Calculated properties

Crystal	System	Method	Closest tungsten–oxygen distance, charge state -2 [Å]	Closest tungsten–oxygen distance, charge state -3 [Å]
magnesium aluminum oxide spinel	point defect W_{i}	HSE	2.00	2.09